| Compound | Case | Method | Remark | Result |
|---|---|---|---|---|
| bare C54-TiSi2(001) | Al atom (in CH3AlCl2; bonded to C and 2 Cl, and to 2 Si and 2 Ti of the surface) of reacted AlMeCl2 (inserted into a surface bond), coverage 0.64 per nm² | PBEsol ΔSCF on r²SCAN+rVV10 geometries | not checked against measurements; the thin slab distorts; the surface is metastable, as it has a lower form; other products may be lower | core-level Al 2p3/2 binding-energy shift (relative to Al bonded to C and 2 Cl in gaseous AlMeCl2, after adding the adsorbate-free surface's work function) -3.51 eV |
| pristine (0001) facet of α-phase Al<sub>2</sub>O<sub>3</sub> | surface Al atom (bonded to 4 O; 1.9 Å below the adsorbate-free surface's top heavy atom) beside the adsorbed product of the step SiCl3* → SiCl2* + Cl* (earlier: Si2Cl6 dissociates at its bond to SiCl3; SiCl3 = trichlorosilyl), at a coverage of 0.73/nm² | HSE06 ΔSCF on r²SCAN+rVV10 geometries | its lab check passed, but had no case like this; the product may have lower forms | core-level Al 2p3/2 binding-energy shift (relative to the substrate's own line) 1.19 eV |
| bare Co(0001) | Al atom (in CH3Al; bonded to C, and to 3 Co of the surface) of reacted AlHMe2 (split into CH3Al (on Co), H (on Co) and CH3 (on Co)), coverage 1.19 per nm² | PBEsol ΔSCF on r²SCAN+rVV10 geometries | not checked against measurements; other products may be lower | core-level Al 2p3/2 binding-energy shift (relative to Al bonded to H and 2 C in gaseous AlHMe2, after adding the adsorbate-free surface's work function) -2.14 eV |
| bare (110)-oriented molybdenum surface | Al atom (bonded to C and 2 Cl, and to 2 Mo of the surface) of intact adsorbed AlMeCl2, at a coverage of 0.89/nm² | RPBE ΔSCF on r²SCAN+rVV10 geometries | not checked against measurements; at best metastable, as a reacted form is lower | core-level Al 2p3/2 binding-energy shift (relative to Al bonded to C and 2 Cl in gaseous AlMeCl2, after adding the adsorbate-free surface's work function) -3.70 eV |
| F-covered AlN(0001) (3 F per 4 topmost Al) | surface Al atom (bonded to 3 N and F; 1.8 Å below the adsorbate-free surface's top heavy atom; one of 2 alike) beside intact adsorbed SiH4, at a coverage of 1.00/nm² | r²SCAN ΔSCF on r²SCAN+rVV10 geometries | its lab check passed, but had no case like this; the slab has an unscreened polarization field; the slab's own field lowers the top's lines by roughly 0.55 eV against the substrate's; a bond of the surface opens | core-level Al 2p3/2 binding-energy shift (relative to the substrate's own line) 0.86 eV; initial-state part of the Al 2p3/2 shift (relative to the substrate's own line) 0.56 eV |
| hydroxylated m-HfO<sub>2</sub>(-111) with terminal and bridging OH coverages of 2.3 and 2.3 nm⁻² | Al atom (in C3H8AlO2; bonded to 2 O, and to 2 O of the surface) of the adsorbed product of the step O-AlMe(OiPr)* + H2O → O-Al(OH)(OiPr)* + CH4 (earlier: AlMe2(OiPr) monomer binds at O-H and loses Me as CH4), at a coverage of 0.76/nm² | PBEsol ΔSCF on r²SCAN+rVV10 geometries | not checked against measurements; the product may have lower forms | core-level Al 2p3/2 binding-energy shift (relative to Al bonded to O and 2 C in gaseous AlMe2(OiPr)) -0.58 eV |
| bare (111)-oriented aluminum surface | Al atom (in AlCl2; bonded to 2 Cl, and to 2 Al of the surface) of the adsorbed product of the step AlCl3 → AlCl2* + Cl*, at a coverage of 0.91/nm² | PBEsol ΔSCF on r²SCAN+rVV10 geometries | not checked against measurements; the product may have lower forms | core-level Al 2p3/2 binding-energy shift (relative to Al bonded to 3 Cl in gaseous AlCl3, after adding the adsorbate-free surface's work function) -4.90 eV |
| bare cubic TaN(100), distorted | Al atom (bonded to 3 C, and to N of the surface) of intact adsorbed AlEt3, coverage 0.65 per nm² | PBEsol ΔSCF on r²SCAN+rVV10 geometries | not checked against measurements; the thin slab distorts; the surface is metastable, as it has a lower form; the slab is probably too thin, so it may be 0.4 eV off | core-level Al 2p3/2 binding-energy shift (relative to Al bonded to 3 C in gaseous AlEt3, after adding the adsorbate-free surface's work function) -2.09 eV |
| (0001)-oriented β-Si<sub>3</sub>N<sub>4</sub> with surface concentrations of 6.0 × 10¹⁴ OH/cm² and 6.0 × 10¹⁴ NH/cm² | Al atom (bonded to 3 Cl, and to O of the surface) of intact adsorbed AlCl3, at a coverage of 0.67/nm² | HSE06 ΔSCF on r²SCAN+rVV10 geometries | not checked against measurements; the surface is metastable, as it has a lower form; a bond of the surface opens | core-level Al 2p3/2 binding-energy shift (relative to Al bonded to 3 Cl in gaseous AlCl3) -2.34 eV |